aluminum orthotantalate (No. 109)
functional: DFT (r2SCAN)
mass density: 7.287 g/cc
⟨dNN⟩: 1.906 Å
lattice constant a: 6.470 Å
c-axis length: 5.920 Å
⟨dNN⟩ (Al site, 6-fold coordination): 1.927 Å
observed: AlTaO4 (alumotantite, Pbcn): density = 7.47 g/cm³